First-principles data

crystal	case	theory	remark	quadrupole coupling eQVzz/h of ⁵⁹Co [MHz]
zincblende Si0.5Ge0.5	Co interstitial defect, an ordered alloy, charge 0, spin 3/2, about Td symmetry, nucleus: Co with 4 Si at 2.44 to 2.45 Å and 6 Ge at 2.80 to 2.81 Å, part of the defect and with the most spin	DD-PBE0 on HSE06 geometries	not checked against measurements	0.00